crystal; space group; functional; valence-band spin splitting [meV]; linear-in-k valence-band spin-splitting parameter [eV Å]; conduction-band spin splitting [meV]; conduction band spin splitting parameter αc [eV Å]
C4H14Cl2N2Pd; P21/c; r²SCAN + spin-orbit coupling; 0.00; 0.00; 0.00; 0.00